Calculated properties

r2SCAN meta-GGA predicts that Y3SnSe2 (space group C2/c) has a D$_{calc}$ of 5.74 g/cc, an energy relative to the most stable decomposition products of -3 meV/atom, a cohesive energy per atom of 5.13 eV/atom and a total density of states (TDOS) at E$_F$ of 0.28 per eV per atom.
Boltzmann equation in PET-MAD, on a structure that the potential relaxed and DFT didn't predicts that Mg2ZnN2 (space group I4/mmm) (temperature: 300, grain: 20) has a coherence fraction κ$_C$/κ$_L$ at 300 K (MLIP, BTE) of 0.42 %, a relative contribution of four-phonon processes to the scattering of heat-carrying modes at 300 K, from the Boltzmann transport equation with a machine-learned potential of 6.2 %, a phonon mean free path at 50% cumulative lattice thermal conductivity at 300 K (BTE, machine-learning potential) of 72.6 nm, a lattice thermal conductivity κ$_a$ at 300 K (Boltzmann transport, ML potential) of 37.74 W m⁻¹ K⁻¹, a κ$_{ph}$,b (300 K, MLIP + BTE) of 37.74 W m⁻¹ K⁻¹ and a c-axis lattice thermal conductivity at 300 K from the Boltzmann transport equation with a machine-learned potential of 46.32 W m⁻¹ K⁻¹.